DFT results

crystal & case & theory & remark & ΔEB(Ga 2p) relative to Ga_Al (q = 0) [eV] \\
\hline
sapphire (Al2O3) & vacancy–Ga complex (VO–GaAl), charge +2, atom: Ga with 5 O at 1.82 to 2.06 Å, part of the defect & HSE06 ΔSCF on r²SCAN geometries & such values missed their lab check, which had only other elements & 1.24 \\